First-principles data

Q: What does r2SCAN meta-GGA give for Ca₂Ir₂ZnAl₃ [Cm, monoclinic]?
A: The real part of the relative permittivity at 633 nm is -7.5 and the imaginary dielectric function ε2(633 nm) is 14.

Task: estimate the r2SCAN meta-GGA result for ZrNbCr₄ [F4̄3m, cubic].
Answer: real part of the relative permittivity at 633 nm 3.4 and imaginary dielectric function ε2(633 nm) 49